Calculations on a surface Ti atom (bonded to H and 8 Si, and to C of the adsorbate; level with the adsorbate-free surface's top heavy atom) beside intact adsorbed dicobalt hexacarbonyl tert-butylacetylene on TiSi2(001) (Strukturbericht C54, clean surface) (coverage 0.64 per nm²) with r2SCAN on r2SCAN+rVV10 geometries (remark: the thin slab distorts; the surface is metastable, as it has a lower form; partly dissociated, with a bond stretched by over 18%) yield a Bader charge on Ti in the ground state of 1.32 e and a Bader atomic charge q(Ti) in the core-hole final state, hole charge counted of 0.90 e.

Calculations on a surface Ti atom (bonded to 5 O, and to C of the adsorbate; 0.9 Å below the adsorbate-free surface's top heavy atom) beside the adsorbed product of the step ZnEt2 → ZnEt* + Et* on clean rutile TiO2(110) surface (coverage 0.87 per nm²) with r2SCAN on r2SCAN+rVV10 geometries (remark: the product may have lower forms; less sure, as electrons probably drifted into a level that the hole pulls down) yield a Bader atomic charge q(Ti) in the core-hole final state, hole charge counted of 1.96 e.